First-principles data

Calculations on MgZnSn2O6 (Cm) with PBEsol (remark: doubtful) yield a directionally averaged hole effective mass (harmonic mean) of 3.342 m0.

Calculations on sulvanite-type TaCu3Se4 (uniaxially strained by +2.4% along [111], zero transverse strain) with r²SCAN+D3(BJ) yield a directionally averaged hole effective mass (harmonic mean) of 0.663 m0, a strain energy of 2.672 meV per atom and an applied uniaxial stress (σ > 0 for tension) of 1.585 GPa.

Calculations on Ga2B3N3P2 (Cm) (at a pressure of 5 GPa) with r2SCAN yield a directionally averaged hole effective mass (harmonic mean) of 0.366 m0.

With LDA, we obtain for Zn3PbSe2Te2 (Pm) a directionally averaged hole effective mass (harmonic mean) of 0.475 m0.

Calculations on ordered WS1.5Te0.5 (Pmc2_1) (ε_[100] = -1.2%, uniaxial) with PBE yield a directionally averaged hole effective mass (harmonic mean) of 0.838 m0.

With PBEsol, we obtain for Zr3TiS8 (Pmm2) a directionally averaged hole effective mass (harmonic mean) of 0.400 m0.

Calculations on HgPbS2 (P3m1) with rev-vdW-DF2 yield a directionally averaged hole effective mass (harmonic mean) of 0.684 m0.

Calculations on ordered Cd0.75Zn0.25S0.5Se0.5 (Pm) with PBE yield a directionally averaged hole effective mass (harmonic mean) of 0.233 m0.

Calculations on Al2GaAs3 (I-4m2) (ε_[001] = +2%, uniaxial) with PBE yield a directionally averaged hole effective mass (harmonic mean) of 0.179 m0.

Calculations on MgZn4S5 (R3m) (+1.5% biaxial strain in the (0001) plane) with PBEsol yield a directionally averaged hole effective mass (harmonic mean) of 0.458 m0, a strain energy of 3.630 meV per atom and an average in-plane stress (σ_xx + σ_yy)/2 (tensile > 0) of 2.059 GPa.

With PBE, we obtain for Au2SrO4 (I4_1/a) (remark: doubtful) a directionally averaged hole effective mass (harmonic mean) of 2.545 m0.

Calculations on Al2GaIn4P7 (R3m) (uniaxially strained by -3% along [0001], zero transverse strain) with PBEsol yield a directionally averaged hole effective mass (harmonic mean) of 0.233 m0, a strain energy of 9.656 meV per atom and an applied uniaxial stress (σ > 0 for tension) of -4.453 GPa.

With r2SCAN, we obtain for ordered Mg0.75Zn0.25O (Pm-3m) (remark: doubtful) a directionally averaged hole effective mass (harmonic mean) of 0.943 m0.

With PBE, we obtain for K3PBr6 (Fm-3m) (remark: doubtful) a directionally averaged hole effective mass (harmonic mean) of 1.732 m0.

With rev-vdW-DF2, we obtain for AlB3N4 (Imm2) (at a pressure of 6 GPa) (remark: doubtful) a directionally averaged hole effective mass (harmonic mean) of 1.114 m0.

Experiment gives unstrained SiC (4H, P63mc) a hole mass of 1 m_e (density-of-states). With PBEsol, we obtain for 10H-SiC (P3m1) (ε_[0001] = -2%, uniaxial) a directionally averaged hole effective mass (harmonic mean) of 0.524 m0, a strain energy of 7.210 meV per atom and an applied uniaxial stress (σ > 0 for tension) of -11.03 GPa.

Calculations on Pb7S6Se (C2/m) (ε_[001] = +2%, uniaxial) with mBJ yield a directionally averaged hole effective mass (harmonic mean) of 0.188 m0.

With PBEsol, we obtain for Mg6S4TeSe (R3) a directionally averaged hole effective mass (harmonic mean) of 0.733 m0.

Calculations on PbMg3F8 (Pm-3m) with LDA (VWN) yield a directionally averaged hole effective mass (harmonic mean) of 2.113 m0.

Calculations on Bi3SbS3Te3 (R3m) with PBE+D3(BJ) (remark: doubtful: the k-points may have missed a band edge, or a crossing of bands) yield a directionally averaged hole effective mass (harmonic mean) of 0.372 m0.

Calculations on HfPbBa2O6 (Fm-3m) with PBEsol (remark: doubtful) yield a directionally averaged hole effective mass (harmonic mean) of 1.215 m0.

Calculations on Li2BiSbO6 (P4/m) (at 9 GPa) with PBE (remark: doubtful: the gap is so narrow that the bands may be inverted) yield a directionally averaged hole effective mass (harmonic mean) of 1.624 m0.

Calculations on ordered ScMg0.5Cd0.5AlO4 (Pm) with PBEsol (remark: doubtful) yield a directionally averaged hole effective mass (harmonic mean) of 1.661 m0.

With PBEsol, we obtain for Ga2InLuO6 (R3) (-0.8% equibiaxial strain in (0001)) (remark: doubtful) a directionally averaged hole effective mass (harmonic mean) of 2.463 m0.

Calculations on ordered Ga0.25Al0.75N (Pm) (ε_[100] = -1%, uniaxial) with PBE+D3(BJ) yield a directionally averaged hole effective mass (harmonic mean) of 0.668 m0.

With r2SCAN, we obtain for CuNaI2 (R-3m) a directionally averaged hole effective mass (harmonic mean) of 1.169 m0.

Calculations on ordered Mg2Sn0.5Si0.5O4 (F-43m) with r2SCAN (remark: doubtful) yield a directionally averaged hole effective mass (harmonic mean) of 3.503 m0.

Calculations on ZnCdMgO3 (P3m1) (-3% equibiaxial strain in (0001)) with LDA (VWN) yield a directionally averaged hole effective mass (harmonic mean) of 1.019 m0.

Calculations on KBS2 (R3m) with PBE (remark: doubtful) yield a directionally averaged hole effective mass (harmonic mean) of 0.845 m0.

Calculations on Ge3SiO8 (C2/m) with LAK yield a directionally averaged hole effective mass (harmonic mean) of 1.325 m0.

In the lab, unstrained CrSi2 (C40, P6222) shows a hole mass of 5 m_e (density-of-states, approximate). With PBEsol, we obtain for hexagonal CrSi2 (uniaxially strained by +2.4% along [0001], zero transverse strain) a directionally averaged hole effective mass (harmonic mean) of 1.104 m0, a strain energy of 8.370 meV per atom and an applied uniaxial stress (σ > 0 for tension) of 9.443 GPa.

With GFN1-xTB (tight binding), we obtain for ordered WSe1.75Te0.25 (Cm) (-2.4% equibiaxial strain in (100)) a directionally averaged hole effective mass (harmonic mean) of 0.882 m0, a strain energy of 13.88 meV per atom and an average in-plane stress (σ_xx + σ_yy)/2 (tensile > 0) of -5.117 GPa.